Simulation summary

KGaH2 [Cmcm]
functional: GW (G0W0@HSE06)
calculated bandgap: 2.5 eV

thorium(IV) oxide (ThO2) [No. 225]
functional: HSE06
magnetic moment: 0.0 μB per atom

MgKBr3 [No. 160]
functional: DD-r²SCANH with spin-orbit coupling
calculated bandgap: 6.3 eV

Ni5Hf4Tm [No. 38]
functional: r²SCAN
volume: 16 Å^3/atom

SnTl6I10 [No. 163]
functional: r²SCAN+rVV10
theoretical density: 6.82 g/cm3
decomposition energy (negative if stable): 0 meV atom⁻¹
cohesive energy per atom: 2.52 eV atom⁻¹

DyLiS2 [No. 166]
functional: r²SCAN
theoretical density: 4.77 g/cm3
decomposition energy (negative if stable): -53 meV atom⁻¹

YZrPt2 [Pmn21]
functional: r²SCAN
volume: 21 Å^3/atom

ThNH [No. 166]
functional: r²SCANh
calculated smallest direct band-gap energy Eg,dir: 2.81 eV
theoretical density: 9.00 g/cm3
decomposition energy (negative if stable): 20 meV atom⁻¹

Ba2AgH5 [P4/mmm]
functional: HSE06
ΔHf: -0.3 eV atom⁻¹

Hf2NiS4 [No. 12]
functional: r²SCAN
theoretical density: 7.16 g/cm3
decomposition energy (negative if stable): 106 meV atom⁻¹
cohesive energy per atom: 5.61 eV atom⁻¹
electronic density of states at the Fermi level N(EF): 0.20 per eV per atom

NeCs2SiF6 [No. 225]
functional: r²SCAN0
ΔHf: -3.2 eV atom⁻¹

KDyS2 [R-3m]
functional: rev-vdW-DF2
remark: 4f moments left out
magnetic moment: 0.0 μB per atom

YLaSeS2 [No. 36]
functional: HSE06
calculated bandgap: 1.4 eV

half-Heusler NbRuSb [F-43m]
functional: r²SCAN+rVV10
magnetic moment: 0.0 μB per atom

Gd4LiO2N3 [No. 12]
functional: r²SCAN
calculated smallest direct band-gap energy Eg,dir: 1.19 eV

ZnAl7 [Fm-3m]
functional: r²SCAN
calculated bandgap: 0.0 eV

PbRhLa [No. 189]
functional: PBE
ΔHf: -0.7 eV atom⁻¹

CaMgSi [Pnma]
functional: PBE
bulk modulus: 50 GPa

sulvanite-type NbCu3Te4
functional: r²SCANh
calculated bandgap: 1.6 eV

Rh2CrO6 [No. 136]
functional: r²SCAN
magnetic moment: 0.0 μB per atom

ordered KMg0.5Cd1.5Bi2 [No. 115]
functional: r²SCAN+rVV10
electronic density of states at the Fermi level N(EF): 0.422 per eV per atom

diboron trioxide (B2O3) [No. 122]
functional: r²SCAN
high-frequency dielectric constant ε∞ (r2SCAN): 1.64

Ti2Be4N5 [No. 166]
functional: r²SCAN
volume: 8 Å^3/atom

sodium metaborate (NaBO2) [No. 166]
functional: HSE06
calculated bandgap: 6.0 eV

Sc2CICl [No. 156]
functional: r²SCAN+rVV10
theoretical density: 4.27 g/cm3
cohesive energy per atom: 5.25 eV atom⁻¹

Au2OsNb4Ta2 [No. 139]
functional: r²SCAN
volume: 18 Å^3/atom

NaPS3 [R-3]
functional: HSE06
calculated bandgap: 1.7 eV

Fe4BN4 [No. 82]
functional: r²SCAN
volume: 10 Å^3/atom

ordered BaPTe0.5S2.5 [No. 2]
functional: r²SCAN+rVV10
ΔHf: -1.3 eV atom⁻¹

MnRbI3 [No. 74]
functional: HSE06
calculated bandgap: 3.0 eV

Mo3Li2Te7I6 [No. 143]
functional: r²SCAN+D4
volume: 37 Å^3/atom

RuCrSr2O6 [No. 148]
functional: PBE+U
volume: 12 Å^3/atom